First-principles data

- reaction 13/3 Ni2Al3(s) + Ni(dmap)2(g) → 2/3 Al2O3(s) + 29/3 NiAl(s) + 2 AlN(s) + 4 C(s) + 6 CH4(g), dmap: 1-dimethylamino-2-propoxide: r2SCAN+rVV10//rev-vdW-DF2 (remark: this method missed its lab check, putting depositions too far uphill) reaction energy (electronic) -16.45 eV, Δ_rG at 200 °C, p_i = 1 bar for every gas -20.30 eV, Δ_rG at 300 °C, p_i = 1 bar for every gas -20.97 eV, Δ_rG at 400 °C, p_i = 1 bar for every gas -21.64 eV
- the reaction Ni(iPr-dad)2(g) + 38 O3(g) → Ni(s) + 12 CO2(g) + 4 HCN(g) + 38 O2(g) + 14 H2O(g), iPr-dad: 1,4-diisopropyl-1,4-diazabutadiene: RPBE//rev-vdW-DF2 (remark: this method missed its lab check, putting depositions too far uphill) reaction energy (electronic) -128.42 eV, Δ_rG at 200 °C, p_i = 1 bar for every gas -149.07 eV, Δ_rG at 300 °C, p_i = 1 bar for every gas -153.39 eV, Δ_rG at 400 °C, p_i = 1 bar for every gas -157.62 eV
- reaction WH2Cp2(g) + 4 H2(g) → W(s) + 5 C2H4(g): RPBE//rev-vdW-DF2 (remark: this method missed its lab check, putting depositions too far uphill) reaction energy (electronic) -1.38 eV, Δ_rG at 200 °C, p_i = 1 bar for every gas -1.59 eV, Δ_rG at 300 °C, p_i = 1 bar for every gas -1.77 eV, Δ_rG at 400 °C, p_i = 1 bar for every gas -1.93 eV
- net deposition reaction ZrF4 (g) + 4 SiH3N(CH3)2 (g) -> ZrSi2 (s) + 4 CH3NCH2 (g) + 2 SiF2 (g) + 8 H2 (g): RPBE//rev-vdW-DF2 (remark: this method missed its lab check, putting depositions too far uphill) reaction energy (electronic) 7.55 eV, Δ_rG at 200 °C, p_i = 1 bar for every gas 1.18 eV, Δ_rG at 300 °C, p_i = 1 bar for every gas 0.06 eV, Δ_rG at 400 °C, p_i = 1 bar for every gas -1.07 eV
- reaction Hf(N(CH3)2)3Cp(g) + SiHCl3(g) → HfSi(s) + 7/2 C2H4(g) + 3 HCN(g) + CH4(g) + 3 HCl(g): optB88-vdW//rev-vdW-DF2 (remark: this method missed its lab check, putting depositions too far uphill) reaction energy (electronic) 9.48 eV, Δ_rG at 200 °C, p_i = 1 bar for every gas 2.64 eV, Δ_rG at 300 °C, p_i = 1 bar for every gas 1.37 eV, Δ_rG at 400 °C, p_i = 1 bar for every gas 0.11 eV
- reaction Mo(CH2CHCH2)Cp(CO)2(g) + 7 H2(g) → Mo(s) + CH2CCH2(g) + 2 CO(g) + 5 CH4(g): r2SCAN+rVV10//rev-vdW-DF2 (remark: this method missed its lab check, putting depositions too far uphill) reaction energy (electronic) -2.76 eV, Δ_rG at 200 °C, p_i = 1 bar for every gas -2.64 eV, Δ_rG at 300 °C, p_i = 1 bar for every gas -2.79 eV, Δ_rG at 400 °C, p_i = 1 bar for every gas -2.90 eV
- reaction TiI4(g) + 2 SiHCl3(g) + 2 H2(g) → TiSi(s) + SiCl4(g) + 2 HCl(g) + 4 HI(g): RPBE//rev-vdW-DF2 (remark: this method missed its lab check, putting depositions too far uphill) reaction energy (electronic) 4.41 eV, Δ_rG at 200 °C, p_i = 1 bar for every gas 3.08 eV, Δ_rG at 300 °C, p_i = 1 bar for every gas 2.83 eV, Δ_rG at 400 °C, p_i = 1 bar for every gas 2.59 eV
- reaction Cu(hfac)(cod)(g) + 1/2 HCOOH(g) → Cu(s) + Hhfac(g) + cod(g) + 1/2 CO2(g), Hhfac: hexafluoroacetylacetone (enol), cod: 1,5-cyclooctadiene, hfac: hexafluoroacetylacetonate: optB88-vdW//rev-vdW-DF2 (remark: this method missed its lab check, putting depositions too far uphill) reaction energy (electronic) 0.09 eV, Δ_rG at 200 °C, p_i = 1 bar for every gas -0.74 eV, Δ_rG at 300 °C, p_i = 1 bar for every gas -0.91 eV, Δ_rG at 400 °C, p_i = 1 bar for every gas -1.06 eV
- reaction 5 Ti(CH3)2Cp2(g) + 13 SiCl4(g) + 36 H2(g) → Ti5Si3(s) + 10 cyclo[CH(SiH3)CHCHCHCH](g) + 5 C2H4(g) + 52 HCl(g): r2SCAN+rVV10//rev-vdW-DF2 (remark: this method missed its lab check, putting depositions too far uphill) reaction energy (electronic) 53.03 eV, Δ_rG at 200 °C, p_i = 1 bar for every gas 39.62 eV, Δ_rG at 300 °C, p_i = 1 bar for every gas 36.92 eV, Δ_rG at 400 °C, p_i = 1 bar for every gas 34.28 eV
- reaction Ru(tmm)(CO)3(g) + 13/3 O2(g) → Ru(s) + 4 CO2(g) + 3 CO(g) + 7/3 H2(g) + 2/3 H2O(g), tmm: trimethylenemethane: rev-vdW-DF2 (remark: this method missed its lab check, putting depositions too far uphill) reaction energy (electronic) -15.10 eV, Δ_rG at 200 °C, p_i = 1 bar for every gas -18.41 eV, Δ_rG at 300 °C, p_i = 1 bar for every gas -19.01 eV, Δ_rG at 400 °C, p_i = 1 bar for every gas -19.60 eV
- IrF6(g) + 1/2 Si3H8(g) → IrSi(s) + 1/2 SiF4(g) + 4 HF(g): rev-vdW-DF2 (remark: this method missed its lab check, putting depositions too far uphill) reaction energy (electronic) -10.17 eV, Δ_rG at 200 °C, p_i = 1 bar for every gas -11.81 eV, Δ_rG at 300 °C, p_i = 1 bar for every gas -12.19 eV, Δ_rG at 400 °C, p_i = 1 bar for every gas -12.56 eV
- heterogeneous reaction MoBr4(gas) + 3 SiH3Cl(gas) → MoSi2(solid) + SiBr4(gas) + 3 H2(gas) + 3 HCl(gas): rev-vdW-DF2 (remark: this method missed its lab check, putting depositions too far uphill) reaction energy (electronic) -1.72 eV, Δ_rG at 200 °C, p_i = 1 bar for every gas -3.07 eV, Δ_rG at 300 °C, p_i = 1 bar for every gas -3.32 eV, Δ_rG at 400 °C, p_i = 1 bar for every gas -3.58 eV
- reaction Ru(C6H6)(chd)(g) + 3 [AlH(CH3)2]2(g) → RuAl6(s) + 2 C6H6(g) + H2(g) + 6 CH3(g) + 6 CH4(g), chd: 1,3-cyclohexadiene: optB88-vdW//rev-vdW-DF2 (remark: this method missed its lab check, putting depositions too far uphill) reaction energy (electronic) 6.00 eV, Δ_rG at 200 °C, p_i = 1 bar for every gas -0.89 eV, Δ_rG at 300 °C, p_i = 1 bar for every gas -2.23 eV, Δ_rG at 400 °C, p_i = 1 bar for every gas -3.55 eV
- reaction Pt(MeCp)(CH3)3(g) + 9 NH3(g) → Pt(s) + 9 HCN(g) + 17 H2(g): RPBE//rev-vdW-DF2 (remark: this method missed its lab check, putting depositions too far uphill) reaction energy (electronic) 18.07 eV, Δ_rG at 200 °C, p_i = 1 bar for every gas 4.44 eV, Δ_rG at 300 °C, p_i = 1 bar for every gas 2.39 eV, Δ_rG at 400 °C, p_i = 1 bar for every gas 0.29 eV
- RhF6(g) + 3/2 Al(CH3)3(g) = Rh(s) + 3/4 Al(CH3)2F(g) + 3/4 AlF3(g) + 3 CH3F(g): optB88-vdW//rev-vdW-DF2 (remark: this method missed its lab check, putting depositions too far uphill) reaction energy (electronic) -9.76 eV, Δ_rG at 200 °C, p_i = 1 bar for every gas -10.86 eV, Δ_rG at 300 °C, p_i = 1 bar for every gas -11.10 eV, Δ_rG at 400 °C, p_i = 1 bar for every gas -11.34 eV
- reaction 4 Al(CH3CH(CH2)CH3)3(g) + TiCpCl3(g) → TiAl(s) + 3 AlCl(g) + 12 CH3C(CH2)CH3(g) + 5/3 CH3CCH(g) + 31/6 H2(g): r2SCAN+rVV10//rev-vdW-DF2 (remark: this method missed its lab check, putting depositions too far uphill) reaction energy (electronic) 18.01 eV, Δ_rG at 200 °C, p_i = 1 bar for every gas 3.93 eV, Δ_rG at 300 °C, p_i = 1 bar for every gas 1.38 eV, Δ_rG at 400 °C, p_i = 1 bar for every gas -1.17 eV
- reaction Ni(tmeda)Cl2(g) + 6 SiH3Cl(g) → NiSi2(s) + tmeda(g) + 4 SiH2Cl2(g) + 5 H2(g), tmeda: tetramethylethylenediamine: RPBE//rev-vdW-DF2 (remark: this method missed its lab check, putting depositions too far uphill) reaction energy (electronic) -2.24 eV, Δ_rG at 200 °C, p_i = 1 bar for every gas -4.09 eV, Δ_rG at 300 °C, p_i = 1 bar for every gas -4.42 eV, Δ_rG at 400 °C, p_i = 1 bar for every gas -4.77 eV